Simulation summary

Crystal	Symmetry	Theory	E_form [eV per atom]
Th2Ag	I4/mcm	r2SCAN	-0.06
GaPN2	Cc	HSE06	-0.39
tetragonal BaIn₃Sn	I4mm	r2SCAN	-0.47
tetragonal LiTlHgTe₂	I4̄m2	r2SCAN+rVV10	-0.51